First-principles data

4H-SiC, F(i)-S(C) complex, 4H polytype, charge 0, spin 1/2, on the hexagonal site of C, about Cs symmetry, nucleus: Si with 4 C at 1.87 to 1.89 Å, 3.12 Å from the atom with the most spin, mean of 2 alike / HSE06 (remark: probably depends on the cell's size; rough, as it's sensitive to the k-mesh; the isotropic part lacks core polarization) / isotropic hyperfine constant a(²⁹Si) -22.1 MHz / anisotropic ²⁹Si hyperfine constant b (A∥ = a + 2b) -1.40 MHz
c-Si, Ge(Si)-Au(Si) complex, charge +1, spin 1, about Cs symmetry, nucleus: Si with 3 Si at 2.34 to 2.37 Å and 1 Au at 2.43 Å, 2.43 Å from the atom with the most spin, mean of 2 alike / HSE06 (remark: the ground state is unsure; the isotropic part lacks core polarization) / isotropic hyperfine constant a(²⁹Si) -36.8 MHz / anisotropic ²⁹Si hyperfine constant b (A∥ = a + 2b) -15.0 MHz